Formula	Symmetry	System	Theory	Result	experiment
AuCa<sub>2</sub>P<sub>2</sub>Pt	P-6m2	-	SevenNet-0 (machine-learned potential)	minimum optical phonon frequency ω<sub>min</sub> at the Γ point (imaginary modes negative) 29.92 cm⁻¹	-
O<sub>2</sub>PdRh	R-3m	-	r²SCAN	minimum optical phonon frequency ω<sub>min</sub> at the Γ point (imaginary modes negative) 143.3 cm⁻¹	-
AuGeBi	P3m1	-	r²SCAN	minimum optical phonon frequency ω<sub>min</sub> at the Γ point (imaginary modes negative) 73.81 cm⁻¹	-
PtV	P4/mmm	ε<sub>biax</sub> = +1.5% in the (100) plane	HSE12s	minimum optical phonon frequency ω<sub>min</sub> at the Γ point (imaginary modes negative) 162.7 cm⁻¹	-
AsGe<sub>5</sub>Nb<sub>3</sub>	C2	-	r²SCAN	minimum optical phonon frequency ω<sub>min</sub> at the Γ point (imaginary modes negative) 109.5 cm⁻¹	-
As1 Br2 Cd3 Cl1	Pm	-	PET-OMAD-S (machine-learned potential)	minimum optical phonon frequency ω<sub>min</sub> at the Γ point (imaginary modes negative) 23.78 cm⁻¹	-
Y6Pd2LiZn3	I4mm	-	MACE-MPA-0 (machine-learned potential)	minimum optical phonon frequency ω<sub>min</sub> at the Γ point (imaginary modes negative) 54.85 cm⁻¹	-
Ge<sub>2</sub>Si<sub>3</sub>Sn	I-4m2	uniaxially strained by -1.2% along [001]	PBEsol	minimum optical phonon frequency ω<sub>min</sub> at the Γ point (imaginary modes negative) 60.76 cm⁻¹; orientation-averaged phonon thermal conductivity at room temperature 22.68 W m⁻¹ K⁻¹; κ<sub>L</sub> perpendicular to c at room temperature 26.59 W m⁻¹ K⁻¹; Tr(κ<sub>L</sub>)/3 at room temperature with zero isotopic mass variance 24.81 W m⁻¹ K⁻¹	-
AgCuZr	P4/nmm	-	EAM (force field)	minimum optical phonon frequency ω<sub>min</sub> at the Γ point (imaginary modes negative) 73.98 cm⁻¹	-
Ge<sub>8</sub>SiSn<sub>3</sub>	P3m1	-	PBEsol	minimum optical phonon frequency ω<sub>min</sub> at the Γ point (imaginary modes negative) 31.76 cm⁻¹	-
HgMoO<sub>4</sub>	C2/c	+2.4% biaxial (100) strain at constant perpendicular cell length	PBEsol	minimum optical phonon frequency ω<sub>min</sub> at the Γ point (imaginary modes negative) 55.90 cm⁻¹; average electronic part of the relative permittivity 5.291; n<sub>∞</sub> (orientational average) 2.300	-
HgPdTa	P4/nmm	-	r²SCAN	minimum optical phonon frequency ω<sub>min</sub> at the Γ point (imaginary modes negative) 17.48 cm⁻¹	-
BiHf<sub>2</sub>N	P6<sub>3</sub>/mmc	-	HSE06	minimum optical phonon frequency ω<sub>min</sub> at the Γ point (imaginary modes negative) 59.41 cm⁻¹	-
Cl<sub>6</sub>LuRb<sub>3</sub>	R-3	-	PBEsol	minimum optical phonon frequency ω<sub>min</sub> at the Γ point (imaginary modes negative) 50.45 cm⁻¹; average electronic part of the relative permittivity 2.526; n<sub>∞</sub> (orientational average) 1.589; double refraction (n<sub>e</sub> − n<sub>o</sub>) 0.010	-
Cu2HgGeS2Te2	C2	-1% biaxial strain in the (010) plane	PBEsol	minimum optical phonon frequency ω<sub>min</sub> at the Γ point (imaginary modes negative) 38.15 cm⁻¹	-
Bi<sub>2</sub>Cu<sub>2</sub>O<sub>2</sub>SSe	P4mm	+2.4% strain along [001], no Poisson relaxation	HSE06+D3(BJ)	minimum optical phonon frequency ω<sub>min</sub> at the Γ point (imaginary modes negative) 51.55 cm⁻¹	-
Ag2CdGeS2Se2	Fmm2	on the lattice of Ag2CdSnS2Se2	r²SCAN	minimum optical phonon frequency ω<sub>min</sub> at the Γ point (imaginary modes negative) 36.04 cm⁻¹	-
Al<sub>8</sub>Cu<sub>3</sub>Ni	Pm-3m	-	r²SCAN	minimum optical phonon frequency ω<sub>min</sub> at the Γ point (imaginary modes negative) 164.3 cm⁻¹	-
As<sub>2</sub>BaGeO<sub>8</sub>	C2/m	ε<sub>biax</sub> = -2% in the (001) plane	r²SCAN	minimum optical phonon frequency ω<sub>min</sub> at the Γ point (imaginary modes negative) 75.09 cm⁻¹; average electronic part of the relative permittivity 3.132; n<sub>∞</sub> (orientational average) 1.770	-
tetragonal scheelite BiO<sub>4</sub>V	-	-	r²SCAN	minimum optical phonon frequency ω<sub>min</sub> at the Γ point (imaginary modes negative) 55.46 cm⁻¹; average electronic part of the relative permittivity 6.456; n<sub>∞</sub> (orientational average) 2.541; double refraction (n<sub>e</sub> − n<sub>o</sub>) -0.200	BiO4V (phase not stated): refractive index 2.45 (single crystal, at 670 nm, mean refractive index)
Al<sub>2</sub>AsIn<sub>4</sub>Sb<sub>5</sub>	P3m1	ε<sub>biax</sub> = +1% in the (0001) plane	r²SCAN	minimum optical phonon frequency ω<sub>min</sub> at the Γ point (imaginary modes negative) 25.93 cm⁻¹	-
In<sub>3</sub>Zr	I4/mmm	-	HSEsol	minimum optical phonon frequency ω<sub>min</sub> at the Γ point (imaginary modes negative) 82.10 cm⁻¹	-
Ba<sub>2</sub>OTe	P4/nmm	shear strain of +3% between the [001] and [100] directions	r²SCAN	minimum optical phonon frequency ω<sub>min</sub> at the Γ point (imaginary modes negative) 36.59 cm⁻¹; average electronic part of the relative permittivity 4.840; n<sub>∞</sub> (orientational average) 2.200	-
wurtz-stannite Cu<sub>2</sub>S<sub>4</sub>SiZn	-	+2.25% strain along [001], no Poisson relaxation	PBEsol	minimum optical phonon frequency ω<sub>min</sub> at the Γ point (imaginary modes negative) 66.07 cm⁻¹	-